Ti2RuMoN2 (space group Imm2) / r2SCAN / mass density: 7.663 g cm⁻³ / mean nearest-neighbour (NN) spacing: 2.075 angstrom / lattice constant a: 4.185 angstrom / lattice parameter b: 4.234 angstrom / c: 7.847 angstrom / ⟨dNN⟩ (Ru site, 3-fold coordination): 2.133 angstrom
D022 VPd3 (space group I4/mmm), +2% biaxial strain in the (001) plane / HISS (remark: doubtful: the cell isn't fully relaxed) / DOS within ~0.2 eV of EF: 0.265 states/eV per atom / spin polarization P close to the Fermi level: -31.64 % / largest local spin magnetic moment μ_spin: 2.487 μB / energy relative to the unstrained structure: 9.053 meV atom⁻¹ / direction-averaged in-plane stress σip (positive for tension): 5.259 GPa
In4BiSb3 (space group P-43m, cubic), +2.4% axial strain in the [001] direction / LDA / volume: 34.7 A^3/atom
ZnSbP (space group I212121, orthorhombic) / PBEsol / DOS within ~0.2 eV of EF: 0.016 states/eV per atom
CaS2O6 (space group R3) / r²SCAN+D3(BJ) (remark: doubtful) / c: 16.75 angstrom
Ga2Si2O7 (space group C2/m, monoclinic), with the lattice vectors of In2Si2O7 / PBEsol+D3(BJ) / calculated energy band gap: 2.04 eV
CrIrTe (space group Cmcm, orthorhombic), strained +2.4% in shear between [010] and [001] / r²SCAN+D3(BJ) / calculated energy band gap: 0.00 eV
ZrSn2S3Se3 (space group P3m1), -0.75% uniaxial strain along [11-20] / r²SCAN+D3(BJ) (remark: without LO-TO splitting) / ω_max(Γ): 335 cm⁻¹